DFT results

Task: estimate the DFT (PBEsol) result for Rb2K3LiO2Te (space group Pmm2).
Answer: K$_{0}$ 22 GPa

Q: What does vdW-DF3-opt2 give for Mg4Te3S (space group P-43m)?
A: The K$_{0}$ is 40 GPa.

Task: estimate the DFT (PBEsol) result for triclinic MgCdZnTe$_{3}$ (space group P1).
Answer: K$_{0}$ 42 GPa

Task: estimate the MACE-MPA-0 (machine-learned potential) result for monoclinic Ta$_{4}$ZrNbC$_{2}$N$_{4}$ (space group Cm).
Answer: K$_{0}$ 256 GPa

Q: What does PET-OMAD-S (machine-learned potential) give for LaPd4Ag2 (space group I4/mmm)?
A: The K$_{0}$ is 120 GPa.

Q: What does PET-OMAD-S (machine-learned potential) give for tetragonal Hf$_{3}$C$_{2}$N (space group I4/mmm)?
A: The K$_{0}$ is 242 GPa.

Q: What does DFT (PBEsol) give for cubic IrCd$_{2}$ (space group Fm$\bar{3}$m)?
A: The K$_{0}$ is 108 GPa.

Task: estimate the PET-OMAD-S (machine-learned potential) result for hexagonal PtAg$_{3}$ (space group P6$_{3}$/mmc).
Answer: K$_{0}$ 142 GPa

Task: estimate the DFT (PBEsol) result for hexagonal Hf$_{3}$CuAl$_{3}$Si$_{2}$ (space group P$\bar{6}$2m).
Answer: K$_{0}$ 141 GPa

Q: What does PET-OMAD-S (machine-learned potential) give for rhombohedral HfZrTiN$_{2}$ (space group R3m)?
A: The K$_{0}$ is 193 GPa.

Q: What does DFT (PBEsol) give for tetragonal Ta$_{8}$AlGaGe$_{2}$ (space group P422)?
A: The K$_{0}$ is 207 GPa.

Task: estimate the DFT (PBEsol) result for Ba3FeBi2O9 (space group P-3m1).
Answer: K$_{0}$ 127 GPa